DFT results

* Rh(CH3CH(CH2)CH3)F adsorbed on Al/Rh-terminated RhAl(110): rev-vdW-DF2 nearest-neighbour Rh_ads–Al_surf distance 2.35 angstrom, shortest bond from adsorbate Rh to surface Rh 2.88 angstrom, nearest-neighbour F_ads–Al_surf distance 1.80 angstrom, rhodium–carbon bond length in the adsorbate 2.03 angstrom, longest C-C bond length in the adsorbate 1.53 angstrom, carbon–hydrogen bond length in the adsorbate 1.14 angstrom